Calculated properties

ScNa3F2I4 (space group #139) by HSE03 → computed bandgap 3.62 eV
Cu3Si (space group #187) by PBEsol+D3 (remark: doubtful: it includes the strain energy of another functional's geometry) → formation energy per atom 0.01 eV/atom; vs experimental value: Cu3Si (phase not stated): formation enthalpy = -0.0352 eV/atom